Calculated properties

With rev-vdW-DF2//r2SCAN+rVV10, we obtain for the reaction [CH3O3S]* + Mo(CO)6 → [CH3O3S]Mo(CO)5* + CO at a full inhibitor layer of methanesulfonic acid (bound by MeSO3H + NH2* → CH3SO3* + NH3; 3.4 per nm²), less one molecule per cell, on amorphous Si3N4 with 4.3 NH2 and 4.3 NH per nm² (1.16 nm² cell) (remark: not checked against measurements; its edge-sharing tetrahedra may be unusually reactive; one patch of a glass that a learned potential made; the slab has a lower form) an apparent barrier (transition state vs. separated reactants) of 1.08 eV, an activation energy E_a referenced to the adsorbed state of 1.66 eV, a ΔE_r for forming the adsorbed products from the non-interacting reactants of 0.82 eV and a net reaction energy with reactants and products at infinite separation of 0.82 eV.

With LAK on r2SCAN geometries, we obtain for an O atom (bonded to 4 In; 3.47 Å from the defect) at an O vacancy (charge +2; the missing O was bonded to 2 In and 1 Ga; nearest metals In at 2.4 Å, In at 2.5 Å, Ga at 3.0 Å, In at 3.2 Å and Ga at 3.4 Å) in amorphous oxide of In and Ga in the atomic ratio 3:1 (remark: such values missed their lab check; a learned potential made the glass) a C_Q (e²qQ/h) of ¹⁷O of 3.53 MHz.

With HSE06 on r2SCAN geometries, we obtain for an In atom (with a share of the trapped electrons; neighbours O at 2.18, 2.22, 2.25, 2.25 and 2.34 Å; nearest metal In at 3.04 Å; 5.46 Å from the defect) at interstitial H (charge -1; as a hydroxyl; nearest metals Zn at 2.6 Å, Zn at 2.7 Å, In at 2.7 Å, In at 2.9 Å and Zn at 3.4 Å) in a-InGaZnO4 (remark: such values missed their lab check, which had only other elements; a learned potential made the glass; it may ionize in a larger cell; metals trap two of the electrons, and in HSE06 such forms are almost never as stable as charge +1) a C_Q(¹¹⁵In) of 170 MHz and an EFG asymmetry parameter η of 0.30.

With transition-state theory on PBEsol with r2SCAN+rVV10's prefactor, we obtain for a single tungsten adatom at a close-packed step of Cu(100) (remark: the same calculation in r2SCAN+rVV10 missed its lab check on barriers; the adatom is metastable, as it's lower once it enters or rearranges the surface; functionals disagree on its spin; the prefactor is assumed, and may be tenfold off) an on-terrace surface-diffusion hopping rate per path at 25 °C of 190000 s⁻¹, an on-terrace surface-diffusion hopping rate per path at 100 °C of 5e+06 s⁻¹, an on-terrace surface-diffusion hopping rate per path at 250 °C of 2.1e+08 s⁻¹ and an on-terrace surface-diffusion hopping rate per path at 400 °C of 1.7e+09 s⁻¹.

Calculations on tetragonal (P42/nmc) HfO2 with Pb on 9.38% of the cation sites and compensating vacancies on 4.69% of the O sites (stress-free, one quasi-random Hf29Pb3O61 cell) with PBEsol (remark: not checked against measurements; the tetragonal cell is distorted, and is tetragonal only on average) yield a one third of the trace of the optical dielectric tensor of 5.33.

Calculations on a surface O atom (bonded to 4 La; 1.0 Å below the adsorbate-free surface's top heavy atom) beside the adsorbed product of the step Hf(NMe2)4 → Hf(NMe2)3* + NMe2* on bare hexagonal La2O3(0001) (coverage 0.83 per nm²) with HSE06 ΔSCF on r2SCAN+rVV10 geometries (remark: its lab check passed, but had no case like this; the product may have lower forms; a little less sure, as it converged slowly) yield an O 1s core-level binding energy (CLBE, from the surface's pre-adsorption vacuum level, aligned to one measured peak) of 532.95 eV.

Calculations on the band of the bend of OH bonded to two Hf (the 4th highest in wavenumber of 4 such; one mode per cell) at the reacting site before the step (O)2HfCl2* + H2O → (O)2HfCl(OH)* + HCl (earlier: HfCl4 binds at O-H and loses Cl as HCl, then the grafted group loses Cl as HCl to another O-H) on hydroxylated monoclinic HfO2(-111) with terminal and bridging OH densities of 2.3 and 2.3 nm⁻² respectively (1.3 nm² supercell) with PBEsol (remark: not checked against measurements; rough, from few k-points) yield an IR intensity per cell summed over both in-plane directions of 180 km/mol.

Calculations on Al(111) surface with PBEsol yield a vacuum work function of 4.09 eV.

Calculations on interstitial C near the interface of SiO2 on the polar faces of 4H-SiC (4H-SiC(0001) Si-face/SiO2 interface 1, site 0.5 Å on the 4H-SiC side, 2 C and 1 Si bonds at charge +2 vs. 1 C and 3 Si bonds at charge -2) with r2SCAN (remark: one site in one model; the same calculation in HSE06 missed its lab check) yield a +2/+1 CTL referenced to the 4H-SiC VBM of 0.26 eV and a +1/0 CTL referenced to the 4H-SiC VBM of 0.89 eV.

Calculations on an AbbA BccB-stacked parallel InSe bilayer (under -1% biaxial strain, stacking listed bottom to top, anions in uppercase) with LDA (remark: not checked against measurements) yield an absolute VBM position (referenced to the vacuum above) of -5.851 eV and an E_CBM − E_vac (top side) of -4.617 eV.

Calculations on wurtzite AlN with Gd on 8.33% of the cation sites ((0001) film at -3% biaxial strain, one quasi-random Al44Gd4N48 cell) with r2SCAN (remark: the same calculation in r2SCAN+rVV10 missed its lab check) yield an electromechanical coupling coefficient k_t² of 2.8 %.

Calculations on Mg-substituted perovskite SrTiO3 (1 Mg on Sr sites per 8 formula units) (stress-free, space group Amm2, pseudocubic axes a ≤ b ≤ c) with PBEsol (remark: the same calculation in r2SCAN+rVV10 missed its lab check; the cell is polar, so this may be a frozen ferroelectric's response; omits the quantum motion that keeps real SrTiO3 non-polar) yield a soft-mode wavenumber along a of 82 cm-1, a frequency of the soft mode polarized along b of 106 cm-1, an ω_soft (E ∥ c) of 106 cm-1, an a-axis soft-mode contribution normalized to the a-axis ionic dielectric constant of 0.44, a b-axis soft-mode contribution normalized to the b-axis ionic dielectric constant of 0.11 and a soft-mode fraction of the ionic dielectric constant along c of 0.11.

With HSE06 on r2SCAN+rVV10 geometries, we obtain for the 180° DW on (10-10) in wurtzite-type ZnS (IDB* zigzag inversion domain boundary, +2% biaxial strain perpendicular to the c axis) (remark: not checked against measurements; small changes of the gap are unreliable) a calculated electronic band gap (of a single domain, on the supercell's k-mesh) of 3.21 eV, a calculated electronic band gap (with the walls, on the supercell's k-mesh) of 3.20 eV, a valence-band edge shift with respect to the single domain of 0.03 eV and a CBM relative to the single-domain CBM of 0.01 eV.

Calculations on one impact of a neutral 8 eV He atom on clean W(100) (incident along the normal, on a line that passes 1.18 Å from W at the top and 1.37 Å from W 1.5 Å below the top, slab at 0 K, at the moment of the greatest force on the projectile) with r2SCAN molecular dynamics (remark: one trajectory, not a mean) yield a force experienced by the projectile of 14.9 eV/Å, an instantaneous distance of the projectile from the nearest tungsten atom of 1.38 Å, a depth of the projectile relative to the highest host atom (positive below, negative above) of 0.13 Å and a projectile KE of 1.19 eV.

With binary-encounter-Bethe (BEB) theory on Hartree-Fock orbitals with an ωB97M-V threshold, we obtain for gaseous BiI3 (name: bismuth triiodide) (remark: not checked against measurements) a total electron ionization cross section at 10 eV of 0.234 Å², a total electron ionization cross section at 12 eV of 2.40 Å², a total electron ionization cross section at 15 eV of 6.68 Å², a total electron ionization cross section at 20 eV of 11.9 Å², a total electron ionization cross section at 30 eV of 17.5 Å² and a total electron ionization cross section at 50 eV of 20.2 Å².

Calculations on one boron atom incorporated on the silicon sublattice of Ti5Si3 at 2.6 Å below the Si/Ti-terminated (0001) face with BEEF-vdW on rescaled rev-vdW-DF2 geometries (remark: the same calculation in rev-vdW-DF2 missed its lab check on pure metals) yield a ΔE_sub (B from BH3(g) − 3/2 H2(g), Si to Si(s)) of 0.29 eV and an E_seg (vs. equivalent site 5.1 Å deep, negative when this site is preferred) of -0.03 eV.

With ωB97M-V//ωB97X-D3(BJ), we obtain for the gas-phase abstraction Ru(EtCp)(dmpd) + CH3 → Ru(cyclo[C(CHCH3)CHCHCHCH])(dmpd) + CH4 (dmpd: 2,4-dimethylpentadienyl) (remark: this method missed its lab check on transition metals' reaction enthalpies) an enthalpy change of the reaction at 298 K of -59.7 kJ mol⁻¹, a reaction Gibbs energy Δ_rG at 100 °C and 1 bar of -62.8 kJ mol⁻¹, a reaction Gibbs energy Δ_rG at 200 °C and 1 bar of -63.3 kJ mol⁻¹, a reaction Gibbs energy Δ_rG at 300 °C and 1 bar of -63.7 kJ mol⁻¹ and a reaction Gibbs energy Δ_rG at 400 °C and 1 bar of -64.0 kJ mol⁻¹.

With r2SCAN with HSE06 band edges, we obtain for a substitutional tin impurity at the hafnium site in zircon-type hafnium silicate (remark: the host's gap may be too narrow) an E(0/-2) - E_VBM of 5.09 eV and an E_CBM - E(0/-2) of 2.16 eV.

Calculations on the reaction O-Zr(C5H5)(NMe2)2* → O-Zr(C5H5)(NMeCH2)* + HNMe2 (hydrogen transfer between ligands; following O-H* + ZrCp(NMe2)3 → O-Zr(C5H5)(NMe2)2* + HNMe2; the grafted Zr is bonded to one O of the surface) on α-cristobalite SiO2(101) with 4.9 single silanols per nm² (1.63 nm² cell) with rev-vdW-DF2//r2SCAN+rVV10 (remark: not checked against measurements) yield an activation energy of 1.44 eV and a reverse activation barrier measured from the adsorbed final state of 0.79 eV.

Calculations on wurtzite-type ZnO with magnesium substituted on 33.3% of the cation sites ((0001) film, ε_xx = ε_yy = +3%, single SQS cell (Zn32Mg16O48)) with LDA (remark: not checked against measurements) yield an open-circuit longitudinal sound velocity along the c axis of 6.11 km s⁻¹.

Calculations on an O atom (neighbours Zn at 1.98 Å (which has 4 O), Zn at 2.03 Å (4 O), In at 2.11 Å (3 O), In at 2.34 Å (5 O); 3.35 Å from the defect) at an O vacancy holding one H (charge 0; as H on metal; the missing O was bonded to 1 In and 2 Zn; nearest metals In at 1.7 Å, Zn at 2.2 Å, Zn at 2.5 Å, Zn at 2.6 Å and Zn at 3.1 Å) in amorphous oxide of In and Zn in the atomic ratio 1:5 with LAK on r2SCAN geometries (remark: a learned potential made the glass; this form is never the stable one in HSE06) yield a s-projected atomic spin population (PAW sphere) of 0.003 electrons and a p-electron spin moment of the atom within its PAW sphere of 0.054 electrons.

With ωB97M(2)//PBE0-D3(BJ), we obtain for the gas-phase reaction Mo(NMe2)4 + NH3 → Mo(NH2)(NMe2)3 + HNMe2 (remark: not checked against measurements; the barrier from the reactants' complex may be much higher) an enthalpy of activation at 298 K (one step, relative to separated reactants) of 47.8 kJ mol⁻¹.

With ωB97M-V//ωB97X-D3(BJ), we obtain for the gas-phase dissociation MoCpCl2⁻ → MoCl2 + Cp⁻ (remark: not checked against measurements) a D(0 K) of 3.80 eV.

With harmonic transition-state theory on r2SCAN+rVV10//rev-vdW-DF2, we obtain for NCCN(a) → CCN(a) + N(a) on the Ru(0001) facet (remark: the same calculation in rev-vdW-DF2 missed its lab check on barriers) a decadic logarithm of the forward rate coefficient in s⁻¹ at 200 °C of 7.7, a decadic logarithm of the forward rate coefficient in s⁻¹ at 300 °C of 8.6, a decadic logarithm of the forward rate coefficient in s⁻¹ at 400 °C of 9.3 and a log₁₀(k_−1/s⁻¹), reverse step, per site with θ = 1 for each reacting adsorbate, T = 300 °C of -4.6.